Calculations on Y5MgAl4 (space group P4/mmm, tetragonal) with DFT (r2SCAN) yield a spectral width of the hyperbolic regime of 0.00 eV and an average interband dielectric loss factor ε″ over the 800–2500 nm band of 25.

With DFT (r2SCAN), we obtain for Y2Co2Ag (space group P4/mbm) a spectral width of the hyperbolic regime of 0.00 eV and an average interband dielectric loss factor ε″ over the 800–2500 nm band of 39.